First-principles data

[r2SCAN] gallium arsenide, V_Ga-S_As, defect charge 0, point group C3v (remark: the ground state's spin is unsure; another spin is lower in r2SCAN): S–Ga separation averaged over 3 neighbours of the defect's sulfur atom (64-site supercell, single-k-point sampling) = 2.378 Å, total spin magnetic moment = 2 Bohr magnetons
[r2SCAN] gallium nitride, V_N-S_N, Cs-symmetric defect, net charge 0 (remark: the structure may be metastable in r2SCAN): mean separation of the defect's sulfur atom from 3 neighbouring gallium atoms = 2.276 Å, total spin magnetic moment = 0 Bohr magnetons